Simulation summary

Pb$_{5}$SSe$_{3}$Te in I4mm, no. 107 by r2SCAN => electron band mass 0.44 m₀
MnZn in Pm-3m by rSCAN => net spin moment 1.92 μB per atom
Cs$_{2}$NaMnH$_{6}$ in P$\bar{3}$m1, no. 164, neutral vacancy on the Mn sublattice, calculated in a cell of 60 atoms by r2SCAN => average outward displacement of the defect's nearest neighbors 1.031 Å, maximum atomic displacement in the host lattice 1.046 Å
FePt$_{2}$Ni$_{6}$ in C2/m, no. 12 by PBEsol => DOS within ~0.2 eV of E$_{F}$ 1.186 states/eV per atom, DOS spin polarization near E$_{F}$ -52.04 %, G$_{Hill}$ 95.01 GPa, aggregate Young's modulus Y (VRH) 251.3 GPa, largest local magnetic moment (spin contribution) 2.864 μ_B, Voigt-Reuss-Hill Poisson ratio ν$_{VRH}$ 0.323
Cu3Au-type CrPt$_{3}$, Pd replacing Cr, x_Pd = 25% by r2SCAN => lattice constant a 3.907 Å, mean distance between the dopant and its 12 nearest neighbours 2.781 Å, lattice volume change on a per-atom basis 0.846 %
Sr$_{2}$NiH$_{5}$(100) surface in I4mm, no. 107, film 5.2 angstroms in thickness by optB88-vdW => work function φ 1.75 eV
LaAu$_{3}$Al$_{3}$(010) surface in Pmmn, no. 59, film 10.6 angstroms in thickness by r2SCAN => surface energy γ 1.35 J/m2
Al$_{5}$P$_{3}$As$_{2}$, (010)-oriented film, film thickness ~8 Å, {110}-oriented with respect to the parent cubic axes, N in place of the outermost As by HSE06 => calculated minimum vertical band gap 2.213 eV
V$_{3}$Ru$_{3}$Ga$_{2}$(11$\bar{2}$0) surface in R3m, no. 160, film 4.2 angstroms in thickness by r2SCAN => DOS within ~0.2 eV of E$_{F}$ 0.753 states/eV per atom
scheelite-type LuVO4 in I41/a, Ir substituting for V, 1 in 4 by r2SCAN (remark: doubtful) => largest local magnetic moment (spin contribution) 0.882 μ_B
Hf$_{4}$CuP in P4/mcc, no. 124, Ni replacing Cu, 1 in every 4 substituted by SevenNet-0 (machine-learned potential) => substitution energy -0.71 eV
LaVNiP$_{2}$(100) surface in I$\bar{4}$m2, no. 119, film 7.6 angstroms in thickness by optPBE-vdW => work function φ 3.98 eV
SrPt2CuSi2, (10-10) film, about 11 Å thick (on the ordered crystal's own axes), with Co for the outermost Pt by HSE12 => calculated bandgap energy 0.00 eV
Mg$_{2}$CdZnTe$_{4}$ in I$\bar{4}$2m, no. 121, Sb replacing Cd, 1 in every 4 substituted by TASK (remark: doubtful) => total spin moment m$_{s}$ of the cell 1.007 μ_B
Hf$_{3}$Ti$_{2}$S$_{10}$ in C2/m, no. 12, atomically thin sheet, layer count 2 by rVV10 => calculated minimum vertical band gap 0.522 eV
ZrPd$_{2}$Cu in Pmmn, no. 59, Ta replacing Zr, 1 in every 8 substituted by MS0 => DOS within ~0.4 eV of E$_{F}$ 0.400 states/eV per atom
Al$_{3}$InB$_{4}$Sb$_{6}$As$_{2}$ in Cm, no. 8 by r2SCAN+rVV10 => volumetric mass density 5.139 g/cc, ⟨d$_{NN}$⟩ 2.326 Å, lattice constant a 27.73 Å, cell length b 3.943 Å, lattice parameter c 6.826 Å, lattice angle β of the conventional cell 104.2 degrees
TaFeIrAl in I$\bar{4}$m2, no. 119, Sn replacing Al, 1 in every 8 substituted by PBEsol => DOS within ~0.4 eV of E$_{F}$ 0.433 states/eV per atom, total spin moment m$_{s}$ of the cell 0.000 μ_B, largest local magnetic moment (spin contribution) 1.555 μ_B
Mg$_{6}$Pd$_{2}$Cu in P$\bar{3}$m1, no. 164 by PET-MAD-S 1.6 (machine-learned potential) => elastic constant C$_{44}$ 16.75 GPa, Voigt-Reuss-Hill Poisson ratio ν$_{VRH}$ 0.329, longitudinal wave speed c$_{L}$ in a polycrystal 4.573 km/s, v$_{t}$ (polycrystal) 2.308 km/s, Debye temperature Θ$_{D}$ from the average sound velocity 297.2 K
CaScMg4Cu4 in P-1 by MACE-MPA-0 (machine-learned potential) => Debye temperature Θ$_{D}$ from the average sound velocity 262.0 K
Mg4ZnSTe2Se2 in P1 by r2SCAN-L (remark: doubtful: it includes the strain energy of another functional's geometry) => E$_{f}$ -1.13 eV/atom
CuPt-ordered InGaSb$_{2}$ by r2SCAN => lattice constant a 4.488 Å, lattice parameter c 22.06 Å
TaW$_{7}$ in Pm$\bar{3}$, no. 200 by HSE06 => DOS within ~0.4 eV of E$_{F}$ 0.457 states/eV per atom, G$_{Hill}$ 127.9 GPa, aggregate Young's modulus Y (VRH) 337.0 GPa, elastic constant C$_{11}$ 622.6 GPa, elastic constant C$_{12}$ 149.7 GPa, elastic constant C$_{44}$ 82.62 GPa
MnFe$_{2}$Pt in I4/mmm, no. 139 by MS1 (remark: not the ground state) => net spin moment 2.32 μB per atom